[r2SCAN meta-GGA] Al₆PAs₅ (C222): ΔHf = -0.65 eV per atom
[OFR2] Ta₃TiV₂C₆ (P4mm): ΔHf = -0.70 eV per atom
[GGA-PBEsol] Rb₂Te₅ (C2/m): ΔHf = -0.52 eV per atom
[GGA-PBEsol] Cu₂ZnBr₄ (I4̄2m): ΔHf = -0.62 eV per atom